Computed values

SbAsSe3 (No. 11); r2SCAN+rVV10; E_above_hull 102 meV/atom; cohesion energy 2.90 eV per atom; D_calc 5.54 g/cm^3; ΔEf with SOC -0.106 eV per atom